According to PBEsol, MnAg4Au4Cu2 (space group Cm) has a density of states within about 0.4 eV of the Fermi level of 0.318 states/eV per atom, a spin polarisation near the Fermi level of -11.82 %, a largest spin moment on one atom of 4.041 μB and an energy of mixing from MnAu8Cu2 and MnAg8Cu2 in the C2/m structure of -31.62 meV/atom.
According to r²SCAN+SOC, a neutral vacant tin site (Va_Sn) in SnCuSb (space group P3m1) (27 atoms per supercell) has a density of states within about 0.4 eV of the Fermi level of 0.357 states/eV per atom.
According to r²SCAN-L, neutral phosphorus on the palladium site (P_Pd) (10-fold site) in Pd₆Y₂P₃ (space group P31m) (supercell size: 33 atoms, reference: pure elements) (remark: doubtful: it includes the strain energy of another functional's geometry) has a formation energy of 0.63 eV.
According to r²SCAN, IrMo₃Nb₄ (space group Pmmm) has a lattice constant a of 3.222 Å, a lattice constant b of 4.546 Å, a lattice constant c of 9.041 Å, a density of 10.68 g/cm³, a mean distance to the nearest neighbour of 2.758 Å and a mean distance from Ir to its 8 nearest neighbours of 2.788 Å.